Compound; Space group; Case; Theory; Remark; Result; measured
trigonal YGaTe; P-3m1; -; r²SCAN+rVV10; -; "density 5.56 g/cm³; cohesive energy 4.30 eV/atom; states at Fermi level 0.242 per eV per atom"; -
cubic ordered Ti3In0.5Ga0.5(110) slab; Pm-3; -; DFT (PBEsol); -; work function 3.7 eV; -
tetragonal lutetium molybdate; P-42_1m; -; r²SCAN (on a learned potential's structures, which DFT didn't relax again where its forces were small, with any size correction from that potential's own relaxations); here with no correction for the supercell's size; migration barrier for interstitial Cu along the easiest path 0.69 eV; -
scheelite strontium tungsten oxide; -; -; r²SCAN+rVV10; -; formation energy -2.9 eV per atom; formation enthalpy -393 kcal/mol (298 K)
Cu3Al; Pmmn; (102) surface; r²SCAN+rVV10; -; work function 4.8 eV; -
tetragonal Mg4Rh2AgAuSb4(112) slab; I-4; -; RPBE; -; adsorption energy of H by RPBE -0.38 eV; -
cubic VW(110) slab; Fd-3m; -; r2SCAN meta-GGA; -; surface energy 3.1 J/m²; -
triclinic NaY11Zr3TcO24; P1; -; r2SCAN meta-GGA; -; bulk modulus 135 GPa; -
WC-type ruthenium monoboride; -; face: (0 0 1); PBEsol, with faces that a learned potential relaxed and DFT didn't; -; formation energy of a 5 nm particle, from slabs that a learned potential relaxed and DFT didn't -0.088 eV per atom; -
orthorhombic Li3I2Br(100) slab; Cmc2_1; -; r²SCAN+rVV10; -; ionization potential 7.1 eV; -
tetragonal Ta9Au2(001) slab; I4/mmm; -; r2SCAN meta-GGA; -; work function 4.9 eV; -
tetragonal Ba3HfO5; I4/mcm; -; r2SCAN meta-GGA; -; bulk modulus 67 GPa; -